titanium aluminum nitride (Ti2AlN) (space group P6_3/mmc, hexagonal), (11-20) facet, thickness t = 4.5 Å
functional: DFT (LDA)
work function: 3.80 eV

scandium aluminum nitride (ScAlN2) (space group Pmn2_1, orthorhombic)
functional: DFT-PBE
bulk modulus: 127 GPa

NbAg3Te3S (space group R3m, rhombohedral)
functional: DFT-r2SCAN
volume: 31.4 Å³/atom

Mo2SSe3 (space group P3m1, trigonal), neutral native S interstitial (S_i), 24 atoms per supercell
functional: PBE+D3(BJ)
largest shift of a host atom: 1.482 Å

Mo2W2S7Se (space group P3m1, trigonal), substitutional P impurity at the S site (P_S) (site 4 of 7), dopant: P, 4.76%
functional: r²SCAN+D3(BJ)
lattice constant a: 3.193 Å
lattice constant c: 24.60 Å
mean distance from the doped site to its 3 nearest neighbours: 2.402 Å
change in volume per atom: -0.599 %

FePtNi2 intermetallic (space group P-6m2, hexagonal)
functional: SevenNet-l3i5 (machine-learned potential)
remark: without LO-TO splitting
top optical phonon: 331 cm-1

CoNiGeSi (space group Pmm2), (110) surface, 8.9 Å film
functional: DFT-r2SCAN
remark: doubtful: the cells may differ in a second way, such as a distortion that only some of them made, so their differences needn't come from the stated change
surface energy: 1.13 J/m2

aluminum phosphide (AlP), freestanding sheet
functional: DFT-HSE06
ionization energy: 5.85 eV

titanium tin sulfide (TiSnS4) (space group P2/m, monoclinic), freestanding sheet, 2 monolayers
functional: PBE+D3(BJ)
mean distance to the nearest neighbour: 2.465 Å
height between the outermost atoms: 8.606 Å
mean spacing of the layers: 5.679 Å

CdHgS2 (space group R3m), (11-20) surface, 8.3 Å film
functional: LAK
ionization energy: 6.10 eV

SnHf2SiO8 (space group I-4m2, tetragonal), substitutional In impurity at the Si site (In_Si), on 1 of 4 sublattice sites
functional: DFT-PBE
net spin moment of the cell: 0.997 μB
largest spin moment on one atom: 0.117 μB

rhombohedral NbLiO3(11-20) surface (space group R3c, rhombohedral), thickness t = 5.1 Å
functional: DFT (LDA)
ionization energy: 6.94 eV